[rev-vdW-DF2//r2SCAN+rVV10] initially unpassivated copper (110) surface with nitrogen adsorbed to an areal density of 1.4 atoms/nm², reaction 1/2 N2(g) → N(surface), surface area of 0.72 nm² per cell (remark: r2SCAN+rVV10 missed its lab check): integral reaction energy at this coverage, averaged from zero coverage = 0.92 eV
[rev-vdW-DF2] conversion of the ring substituent CH(CH2)(CH3) to CH(CH2)2 in adsorbed cyclo[C(CH(CH2)(CH3))CHCC(CH3)(O)CHCH], with release of H* onto Ru(10-15) (remark: this method missed its lab check): transition-state energy relative to the adsorbed reactant = 0.79 eV
[r2SCAN meta-GGA] low-density amorphous InGaZnO4 (4.75 g/cm³), Ga atom (bonded to 4 O at 1.81 to 1.90 Å), non-defective cell, melt-quench realization 4 (remark: such values missed their lab check; a learned potential made the glass): ⁷¹Ga quadrupolar coupling constant C_Q = 15.9 MHz, η (EFG) = 0.53
[RPBE//rev-vdW-DF2] the reaction Ti(C2H5)I3* → Ti(C2H4)I3* + H* on Al-terminated γ-TiAl(110) (remark: this method puts whole depositions too far uphill): ΔE of reaction with adsorbates at infinite separation = 0.23 eV
[DFT (PBEsol)] Cu vacancy on Al-terminated θ-CuAl2(001), bulk-terminated, minimum-surface-energy termination (remark: not checked against measurements; its lowest form is Al vacancy plus Al on Cu's site): effective formation energy for the stoichiometric composition of the bulk at 300 °C, relative to that bulk = 0.90 eV
[r2SCAN meta-GGA] In2O3 in the amorphous state, In atom (bonded to 6 O; 3.39 Å from the defect) at interstitial H (charge -1; as H on metal; nearest metals In at 1.8 Å, In at 2.3 Å, In at 2.5 Å, In at 2.5 Å and In at 3.2 Å) (remark: such values missed their lab check, which had only other elements; a learned potential made the glass; usually not the lowest form at this charge): ¹¹⁵In nuclear quadrupole coupling constant (C_Q) = -304 MHz, η (EFG) = 0.66
[PBEsol ΔSCF on r2SCAN+rVV10 geometries] α-cristobalite SiO2(101) surface with 4.9 single silanol groups per nm², N atom (in C10H26HfN3; bonded to 2 C and Hf; one of 2 alike) of the adsorbed product of the step O-Hf(NEt2)3* → O-Hf(NHEt)(NEt2)2* + CH2=CH2 (earlier: Hf(NEt2)4 binds at O-H and loses NEt2 as HNEt2), θ = 0.61 nm⁻² (remark: not checked against measurements; the product may have lower forms): core-level N 1s binding-energy shift (relative to N bonded to 2 C and Hf in gaseous Hf(NEt2)4) = 0.20 eV
[a collision-limit estimate on PBE0-D3(BJ)] gas-phase reaction GeMe3(SiCl3) → GeMe3 + SiCl3 (remark: not checked against measurements): log₁₀ of the upper-bound high-pressure-limit rate coefficient in s⁻¹ at 200 °C = -15.4, log₁₀ of the upper-bound high-pressure-limit rate coefficient in s⁻¹ at 300 °C = -9.3, log₁₀ of the upper-bound high-pressure-limit rate coefficient in s⁻¹ at 400 °C = -5.0
[HSE06 on r2SCAN geometries] a-In-Ga-O (cation ratio In:Ga = 1:1), O atom (bonded to 2 In and 1 Ga; 3.15 Å from the defect) at an O vacancy holding two H (charge +2; as one H on metal and a hydroxyl; the missing O was bonded to 1 In and 2 Ga; nearest metals Ga at 1.6 Å, In at 2.1 Å, Ga at 2.7 Å, Ga at 3.0 Å and In at 3.2 Å) (remark: such values missed their lab check; a learned potential made the glass; the sign means little, as η is near 1): ¹⁷O QCC (C_Q) = 4.41 MHz
[RPBE ΔSCF on r2SCAN+rVV10 geometries] bare Al(111), surface Al atom (bonded to 7 Al, and to F of the adsorbate; 0.3 Å above the adsorbate-free surface's top heavy atom) beside reacted WF6 (split into F5W (on Al) and F (on Al)), coverage 0.91 per nm² (remark: its lab check passed, but had no case like this; other products may be lower): Al 2p3/2 core-level binding energy relative to EF (calibrated against one experimental peak) = 72.90 eV, XPS chemical shift of Al 2p3/2 from the substrate component = 0.26 eV
[HSE06-D3(BJ) on r2SCAN+rVV10 geometries] unsupported defect-free hexagonal BL SiO2 carrying a single nitrogen atom (remark: r2SCAN+rVV10 missed the one such barrier measured; partly strain, at r2SCAN+rVV10's lattice constant): TS energy for crossing the sheet (free-atom reference) = 0.33 eV, energy relative to ½ N2 (at the transition state for passing through) = 5.20 eV
[HSE06 hybrid DFT] N≡Ge3 in place of •Ge≡Ge3 near the (001) Ge/Al2O3 interface, distance from interface 1 0.3 Å, within Ge, upper (001) face adjoining Al2O3 (remark: one site in one model): net spin magnetic moment in charge state +1 = 1 μ_B, nearest-neighbour distance of the N atom (N–Ge), q = +1 = 1.897 Å, intrinsic atomic orbital (IAO) partial charge of N in charge state +1 = -0.83 e, largest local magnetic moment by Hirshfeld analysis, on Ge, charge state +1 = 0.24 μ_B
[ωB97M-V//ωB97X-D3(BJ)] gaseous SnCl⁻, anion of: tin monochloride: lowest-energy spin multiplicity = 3
[scalar-relativistic Hartree-Fock] isolated neutral Ca–Bi diatomic system, lowest state found, head-on (180° c.m. scattering), c.m. energies (remark: not checked against measurements): minimum approach distance at an energy of 300 eV = 0.909 Å, minimum approach distance at an energy of 1000 eV = 0.651 Å, minimum approach distance at an energy of 3000 eV = 0.4567 Å
[RPBE//rev-vdW-DF2] surface reaction MoO(OH)* + H* ⟶ MoO* + H2O* on the Mo(321) slab (remark: only an estimate, as no saddle converged): Ea relative to separately adsorbed reactants = 1.32 eV
[LAK on r2SCAN geometries] a-In-Zn-O (cation ratio In:Zn = 1:2), Zn atom (bonded to 4 O at 1.92 to 2.05 Å), non-defective cell, melt-quench realization 2 (remark: such values missed their lab check; a learned potential made the glass): zinc-67 quadrupolar coupling C_Q = 29.4 MHz
[optB88-vdW//r2SCAN+rVV10] hydroxylated monoclinic ZrO2(-111), with 4.5 bridging OH per nm², reaction O-[C4H12NSi]* + MoO2Cl2 → O-MoOCl2(O[C4H12NSi])* at a full inhibitor layer of bis(dimethylamino)dimethylsilane (bound by SiMe2(NMe2)2 + H* → SiC4H12N* + C2H7N; 2.3 per nm²), less one molecule per cell,, 1.33 nm² cell (remark: not checked against measurements): ETS − E(separated reactants) = 0.50 eV, surface reaction barrier starting from the adsorbed state = 3.07 eV
[ωB97M-V//r2SCAN+rVV10] non-crystalline Si3N4 with 4.3 surface NH2 and 4.3 surface NH per square nanometer, reaction [C2H2N3]* + Mo(CO)6 → [C2H2N3]Mo(CO)5* + CO at a full inhibitor layer of 1,2,4-triazole (bound by triazole + NH2* → C2H2N3* + NH3; 3.4 per nm²), less one molecule per cell,, A = 1.16 nm² per cell (remark: not checked against measurements; its edge-sharing tetrahedra may be unusually reactive; one patch of a glass that a learned potential made; the slab has a lower form): ETS − E(separated reactants) = 0.48 eV, surface reaction barrier starting from the adsorbed state = 1.27 eV, adsorbed-product state energy with respect to the isolated reactants = -0.42 eV, ΔE_rxn (separated reactants → separated products) = -0.12 eV
[r2SCAN meta-GGA] As substituting for Si at the coincidence interface of C54 TiSi2(001) with Ru(0001), one solute atom per 0.79 nm², matched at 1:3 surface cells, rotated by 29.9°, Ru strained by 2% and 1.4%, with a the shortest axis and c the longest (remark: this method missed its lab check; an idealized interface, with no sites tried inside the Ru; the conductor would break within itself first): free-surface minus interface segregation energy per solute atom (Rice-Wang, negative = embrittling), with the solute on the TiSi2 fracture surface = -0.66 eV, change in interfacial work of separation ΔW_sep per area, solute on the TiSi2 side after fracture = -0.13 J m-2
[LAK on r2SCAN geometries] amorphous In-Ga-Zn-O (In:Ga:Zn = 1:3:2), Ga atom (bonded to 4 O; 3.69 Å from the defect) at an O vacancy (charge +2; the missing O was bonded to 2 In and 2 Zn; nearest metals In at 2.0 Å, In at 2.2 Å, Zn at 2.7 Å, Zn at 3.2 Å and Zn at 3.7 Å) (remark: such values missed their lab check; a learned potential made the glass; the sign means little, as η is near 1): ⁷¹Ga quadrupolar coupling constant C_Q = 9.0 MHz
[r2SCAN meta-GGA] cubic GaAs (space group F-43m), under uniaxial strain perpendicular to (110), in-plane lattice parameters fixed: min. phonon freq. (21% tensile strain, small-supercell q-points, excl. Γ acoustic modes, imaginary if < 0) = 1.04 THz
[DFT (PBEsol)] cubic Al2Y (space group Fd-3m), antisite mixing between the sublattices, long-range order parameter S = 0.01, with 1 fully ordered and 0 fully disordered (remark: the lattice partly rebuilt itself on relaxing; a cell changed shape, which a film might not allow): closest Y···Y contact = 2.99 Å, d_min(Y–Al) = 2.82 Å, closest Al···Al contact = 2.47 Å
[PBEsol ΔSCF on r2SCAN+rVV10 geometries] H:Si0.5Ge0.5(100)-(2×1) with both atoms of every dimer singly H-terminated, surface Ge atom (bonded to 2 H and 2 Si; 0.1 Å above the adsorbate-free surface's top heavy atom) beside reacted F2 (split into 2 × F (on Si)), θ = 0.82 nm⁻² (remark: one random arrangement of the alloy; a 3p hole stands in for the 3d one; other products may be lower): Ge 3d5/2 binding energy (referenced to the vacuum level of the adsorbate-free surface, calibrated to one measured line) = 34.02 eV, XPS chemical shift of Ge 3d5/2 from the substrate component = 0.33 eV
[optB88-vdW//r2SCAN+rVV10] amorphous MoO3 slab with a surface OH density of 4.1 per nm², modeling the native oxide on molybdenum, (cyclopentadienyl)trimethoxohafnium adsorbed, A = 1.46 nm² per cell (remark: not checked against measurements; includes a rearrangement of the surface; one patch of a glass that a learned potential made): molecular adsorption energy (negative if bound) = -2.14 eV
[r2SCAN meta-GGA] O-site F dopant in amorphous InGaZnO (In/Ga/Zn = 2/3/1), for EF at the conduction band minimum and ½F2 and ½O2 reservoirs, at the oxygen site formerly bound to gallium at 1.95 and 2.12 Å and indium at 2.13 and 2.30 Å (remark: a learned potential made the glass; not checked against measurements; one site in one model): formation energy in charge state +1 = -0.86 eV
[RPA@PBEsol//r2SCAN+rVV10] PH3 adsorbed on silicon (100)-(2×1) terminated with one H per dimer atom, molecular adsorption, coverage 0.85 nm⁻² (remark: not checked against measurements): E_ads (negative for stable adsorption) = -0.16 eV
[RPBE//r2SCAN+rVV10] F-covered Ti(0001) (0.8 F atoms per nm² on the terrace), etch step *TiF3 + *F → TiF4(g) (the Ti is an adatom, and takes F from the terrace), surface area of 1.19 nm² per cell (remark: not checked against measurements; its electronic state is in doubt; r2SCAN+rVV10's magnetism here may be an artefact): ΔEr for forming the separated products = 2.31 eV, ΔE_rxn (to adsorbed products) = 0.39 eV, product desorption energy = 1.93 eV, ΔE_reaction (product adsorbed, most stable form found) = -0.01 eV, E_des of the product from its lowest-energy adsorbed state found = 2.32 eV
[transition-state theory on RPBE with r2SCAN+rVV10's prefactor] isolated Cu adatom on Ta(110) whose top layer contains Sb at a fraction of 1/4 (remark: not checked against measurements; probably depends on the cell's size; the added element's arrangement is assumed): k_hop per path along the easiest direction (T = 25 °C) = 690 s⁻¹, k_hop per path along the easiest direction (T = 100 °C) = 55000 s⁻¹, k_hop per path along the easiest direction (T = 250 °C) = 8.2e+06 s⁻¹, k_hop per path along the easiest direction (T = 400 °C) = 1.3e+08 s⁻¹
[TASK] O vacancy with added N near the amorphous HfO2/amorphous InGaZn4O7 interface, distance from interface 1 into the amorphous HfO2: 1.0 Å (remark: one site in one model; the glass itself may hold the carrier; a nearby site is lower; a lower state of another sort isn't counted; includes a wider rearrangement of the stack; the same calculation in HSE06 missed its lab check): +3/+2 trap level above the valence band edge of amorphous InGaZn4O7 = 0.62 eV
[r2SCAN+SOC + Boltzmann transport with a constant mean free path] orthorhombic NbPSe (space group Immm), crystal structure from r²SCAN, cell edges a, b, c in order of increasing length (remark: the same calculation in r2SCAN missed its lab check; a component's sign depends on the scattering that is assumed; so anisotropic that a polycrystal's value can lie far from the mean): 295 K ordinary Hall coeff. (low field, B along a, − for electrons, + for holes) = -0.902 ×10⁻¹⁰ m³/C, ordinary Hall coefficient R0 at 295 K in a weak field parallel to b (negative for electron-like carriers) = -7.44 ×10⁻¹⁰ m³/C, low-field ordinary Hall coeff. (295 K, B ∥ c, n-type negative) = -4.32 ×10⁻¹⁰ m³/C, low-field ordinary Hall constant at 295 K, averaged over field directions (positive if hole-like) = -4.22 ×10⁻¹⁰ m³/C
[r2SCAN meta-GGA] 3C-SiC (space group F-43m), Mn migration by the interstitial mechanism, path: the lowest for long-range travel, charge +2 (remark: not checked against measurements): migration barrier Em = 2.58 eV, migration volume (positive if pressure raises the barrier) = 3.1 Å^3, slope of migration energy vs. tensile biaxial strain in the (001) plane = -59 meV/%, lowest (signed) strain coefficient of the migration energy among orientations, under uniaxial tension along [110] = -82 meV/%, maximum strain derivative of the migration barrier over orientations, uniaxial stress along [110] (tensile strain positive) = 20 meV/%
[HSE06 at r2SCAN's lattice] periclase (MgO), H_i–B_Mg, charge 0, C3v symmetry, local vibrational mode: the highest of 4, mainly a stretch of B-H: harmonic frequency = 3033 cm^-1